Computed values

We ran rev-vdW-DF2 on Mo(NH2)(HI)I adsorbed on Mo/N-terminated β-Mo2N(001) (remark: some starts fell apart, so it may be short-lived) and found that its N-H bond length within the adsorbate is 1.03 Å.

We ran rev-vdW-DF2 on Ta(NH)Br3 adsorbed on N-terminated ε-TaN(10-11) (remark: some starts fell apart, so it may be short-lived) and found that its N-H bond length within the adsorbate is 1.04 Å.